Calculated properties

* AgSbS2 (R-3m): PBE+D3(BJ) lowest optical phonon frequency at Γ (imaginary shown as negative) 78.60 cm⁻¹
* Ga4TeSe2S (P3m1), -3.6% biaxial strain in the (0001) plane, other dimensions held: PBE+D3(BJ) lowest optical phonon frequency at Γ (imaginary shown as negative) 23.29 cm⁻¹